Computed values

Within LAK on r²SCAN geometries, an O atom (bonded to 1 In, 1 Ga and 1 Zn at 1.81 to 2.09 Å) in amorphous InGaZnO4 quenched at 3 K/ps (defect-free quenched configuration #3) (remark: such values missed their lab check; a learned potential made the glass) is found to have a ¹⁷O C_Q of 4.60 MHz.